DFT results

Calculations on an H atom (neighbours Ga at 1.73 Å (which has 4 O), In at 2.11 Å (5 O), In at 2.45 Å (5 O); nearest O at 2.56 and 2.66 Å) at an O vacancy holding one H (charge +1; as H on metal; the missing O was bonded to 3 In and 1 Ga; nearest metals Ga at 1.9 Å, In at 2.2 Å, In at 2.4 Å, In at 2.6 Å and Ga at 3.6 Å) in glassy InGaZnO₄ with HSE06 on r2SCAN geometries (remark: such values missed their lab check, which had only other elements; a learned potential made the glass) yield a NQCC C_Q for ²H of 0.058 MHz and an asymmetry ηQ of the quadrupole coupling tensor of 0.21.